Calculated properties

formula & symmetry & system & functional & remark & result & measured \\
\hline
Co₂Si (001) on top of ScAlN₂ (100) [wurtzite (11-20)] & - & - & r2SCAN+rVV10 & this method failed a lab check: work of separation & ideal work of separation (W_sep) 2.04 J/m² & - \\
CaPdF₆ (112̄0) on top of BaSnO₃ (100) & - & - & r2SCAN+rVV10 & - & ideal work of separation (W_sep) 0.856 J/m²; shortest film–substrate distance 1.99 Å; interfacial dipole energy 1.46 eV & - \\
film of AlAs (100) on Cu₂CdGeSe₄ (001) & - & - & r2SCAN+rVV10 with HSE06 band edges & - & valence band lineup (AlAs measured from Cu₂CdGeSe₄) 0.632 eV; conduction band lineup (AlAs measured from Cu₂CdGeSe₄) 1.78 eV & - \\
film of BaNiO₃ (112̄0) on RbCl (100) & - & - & r2SCAN+rVV10 with HSE06 band edges & - & valence band lineup (BaNiO₃ measured from RbCl) 0.486 eV; conduction band lineup (BaNiO₃ measured from RbCl) -2.61 eV & - \\
NiTe₂ (0001) on top of rhombohedral InSe (0001) & - & - & r2SCAN+rVV10 & - & shortest film–substrate distance 3.72 Å; interfacial dipole energy 0.0591 eV & - \\
ZrCuGe₂ & P4/nmm, tetragonal & (101) facet & DFT (r2SCAN) & - & surface energy 1.66 J/m² & - \\
film of Se (101̄0) on Si (110), fit 3 & - & - & r2SCAN+rVV10 with HSE06 band edges & - & valence band lineup (Se measured from Si) -0.100 eV; conduction band lineup (Se measured from Si) 0.359 eV & - \\
W₂C (101) on top of SrV₂O₆ (100) & - & - & r2SCAN+rVV10 & - & shortest film–substrate distance 1.85 Å; interfacial dipole energy -2.06 eV & - \\
interface between Mo₃Re and amorphous HfSiO₄ & - & - & r2SCAN with HSE06 band edges & a learned potential made the glass; doubtful & p-SBH 4.68 eV & - \\
monolayer Sb₂Te₃ stacked on monolayer MoS₂ & - & - & HSE06 with r2SCAN's spin-orbit shift & - & computed Eg(MoS₂) 2.07 eV; computed Eg(Sb₂Te₃) 0.718 eV & - \\
I41/amd ThSiO4(110) on P63mc ZnO(10-10) & - & - & r2SCAN+rVV10 with HSE06 band edges & - & valence band lineup (ThSiO₄ measured from ZnO) -1.33 eV; conduction band lineup (ThSiO₄ measured from ZnO) 2.95 eV & - \\
Fm-3m Al(111) on F-43m ErNiSb(110), fit 2 & - & - & r2SCAN+rVV10 & this method failed a lab check: work of separation & ideal work of separation (W_sep) 1.86 J/m² & - \\
film of BiO₂ (100) on Cu₂ZnSnS₄ (001), fit 3 & - & - & r2SCAN+rVV10 with HSE06 band edges & - & valence band lineup (BiO₂ measured from Cu₂ZnSnS₄) -1.25 eV; conduction band lineup (BiO₂ measured from Cu₂ZnSnS₄) -0.267 eV & - \\
Pt (100) on top of MoN (101̄0) & - & - & r2SCAN+rVV10 & - & ideal work of separation (W_sep) 4.13 J/m²; shortest film–substrate distance 1.95 Å; Φ(Pt) − Φ(MoN) 1.40 eV & - \\
CaMg₂Sb₂ (101̄1) on top of WSe₂ (0001) & - & - & r2SCAN+rVV10 & - & ideal work of separation (W_sep) 0.320 J/m²; shortest film–substrate distance 2.86 Å; interfacial dipole energy -0.0219 eV & - \\
Pm-3m TbZn(111) on Fm-3m SrCl2(111) & - & - & r2SCAN+rVV10 with HSE06 band edges & this method failed a lab check: a barrier's change between two metals on one substrate; 4f levels left out & n-SBH 1.40 eV; p-SBH 5.25 eV & - \\
film of Pt (111) on B-type pentoxide-type Ta₂O₅ (100) & - & - & r2SCAN+rVV10 with HSE06 band edges & - & n-SBH 1.30 eV & Pt on Ta2O5: Schottky barrier for electrons 0.7 eV (film, in Pt/Ta2O5/HfO2-x/Ti memristor stack) \\
Ca₄P₂O (001) on top of GdNbO₄ (110) & - & - & r2SCAN+rVV10 & - & ideal work of separation (W_sep) 1.27 J/m²; shortest film–substrate distance 2.25 Å; interfacial dipole energy 2.21 eV & - \\
hexagonal La (0001)/LaP (100) Schottky contact & - & - & r2SCAN+rVV10 with HSE06 band edges & this method failed a lab check: a barrier's change between two metals on one substrate & n-SBH -0.473 eV; p-SBH 0.547 eV & - \\
Na(110) on NaTaO3(120) (orthorhombic perovskite structure) & - & - & r2SCAN+rVV10 & - & interface spacing 1.21 Å & - \\
Pt (110) on top of Ti₃Se₄ (101̄0), fit 2 & - & - & r2SCAN+rVV10 & - & ideal work of separation (W_sep) 2.79 J/m²; shortest film–substrate distance 2.39 Å; Φ(Pt) − Φ(Ti₃Se₄) 1.84 eV & - \\
Fm-3m K2O(111) on Fm-3m NaCl(100) & - & - & r2SCAN+rVV10 with HSE06 band edges & - & valence band lineup (K₂O measured from NaCl) 3.60 eV; conduction band lineup (K₂O measured from NaCl) 0.134 eV & - \\
SrPd2Si2 & I4/mmm & (103) surface & DFT (r2SCAN) & - & surface energy 0.91 J/m² & - \\
PdGa (100) on top of TiSi (210) & - & - & r2SCAN+rVV10 & - & ideal work of separation (W_sep) 2.44 J/m²; shortest film–substrate distance 2.48 Å; Φ(PdGa) − Φ(TiSi) 0.118 eV & - \\